Computed values

Compound; System; Method; Remark; Segregation energy at the most stable site, relative to the most stable site in bulk Mo (negative = bound) [eV]
Cu at the Σ9 (221)[1-10] symmetric tilt grain boundary in bcc Mo; 1.12 solute atoms per nm²; DFT (PBEsol); the same calculation in r2SCAN missed its lab check; -1.37